Simulation summary

the gas-phase reaction SeCl(NHMe) → SeCl + NHMe by r2SCAN-D4//PBE0-D3(BJ) (remark: not checked against measurements) -> bond dissociation enthalpy at 298 K 234.0 kJ/mol
a shorted capacitor of polar (Pca21) Hf0.5Zr0.5O2 (001) between Ti-ended TiN(111) electrodes, 8 cation planes thick, ordered alloy, rock-salt TiN strained to fit the film, abrupt single-domain model, polarization counted from cubic fluorite, with 1 O added for each outermost cation at its top interface by r2SCAN+rVV10 (remark: not checked against measurements) -> excess energy of the P↑ state over the P↓ state -0.15 J/m2, top-electrode bias that makes the up and down polarization states degenerate, to first order 0.17 V
gas-phase reaction PdCp(allyl) + H2O → Pd(allyl)(OH) + CpH by CCSD(T)//PBE0-D3(BJ) (remark: not checked against measurements) -> reaction enthalpy at 298 K 138.6 kJ/mol
cyclo[C(CCH3)CCCHCH]* → cyclo[C(CCH2)CCCHCH]* + H* on Ni/Si-terminated NiSi(111) by r2SCAN+rVV10//rev-vdW-DF2 (remark: the same calculation in rev-vdW-DF2 missed its lab check) -> reaction barrier measured from the adsorbed reactant 0.94 eV
CH3CH(ads) on TiN(100) with N/Ti termination by rev-vdW-DF2 (remark: this method missed its lab check) -> formation energy (reference species: CH4(g), H2(g)) 2.39 eV
wurtzite AlN, Al-site vacancy (VAl), charge -1, spin 1, about Cs symmetry, nucleus: N with 4 Al at 1.88 to 1.90 Å, 2.91 Å from the atom with the most spin, mean of 2 alike by DD-PBE0 on HSE06 geometries -> ¹⁴N isotropic hyperfine coupling constant 1.69 MHz, dipolar hyperfine coupling T of ¹⁴N (A∥ = A_iso + 2T) 1.06 MHz, quadrupolar coupling constant CQ for nitrogen-14 -0.06 MHz, Voronoi atomic spin population ρ 0.035 electrons
hexagonal GaN, Sc–vacancy defect pair (ScGa–VN), total spin moment of 1 μB in the 0 charge state and 2 μB in the -1 charge state by HISS (remark: the spin is unsure) -> ΔQ in the one-dimensional configuration coordinate diagram (0/-1) 2.18 amu^½ Å, largest atomic displacement between the 0 and -1 charge states 0.12 Å
amorphous InGaZnO4 of low density (4.75 g/cm³), Zn atom (bonded to 4 O; 2.31 Å from the defect) at an O vacancy holding one H (charge -1; as H on metal; the missing O was bonded to 1 In and 2 Ga; nearest metals Ga at 1.6 Å, Ga at 1.8 Å, In at 2.3 Å, Zn at 3.2 Å and Zn at 3.2 Å) by HSE06 on r2SCAN geometries (remark: such values missed their lab check; a learned potential made the glass; metals trap two of the electrons, and in HSE06 such forms are almost never as stable as charge +1) -> ⁶⁷Zn quadrupole coupling constant (C_Q) 43.0 MHz
free-standing 1T-SnS2 monolayer with P at the S site by hybrid DFT (HSE06) (remark: the defect holds the carrier little better than the perfect sheet does; such values missed their lab check) -> (+/2+) defect level above the top of the valence band 0.02 eV, (+/2+) defect level below the bottom of the conduction band 2.50 eV, position of the +2/+1 defect transition level relative to E_vac -7.42 eV
reaction CH* → C* + H* on Si-terminated HfSi(210) (axes b < c < a) by harmonic transition-state theory on r2SCAN+rVV10//rev-vdW-DF2 (remark: the same calculation in rev-vdW-DF2 missed its lab check on barriers; the surface itself rearranges) -> log10 of the reverse rate coefficient in s⁻¹ per surface site at 300 °C, for unit coverages of the reacting species 7.5
gas-phase dissociation GaMe2(SMe) → GaMe2 + SMe by ωB97M-V//ωB97X-D3(BJ) (remark: not checked against measurements) -> bond cleavage energy at 0 K 3.56 eV
clean Cu(100), ordered monolayer of the alkyne C14H26 (R-C≡CH → RCC* + ½ H2, R = dodecyl), Γ = 4.51 molecules nm⁻², 2/cell by rev-vdW-DF2 (remark: this kind of calculation missed its lab check; such changes were mostly too negative) -> overlayer-induced change in work function ΔW -1.74 eV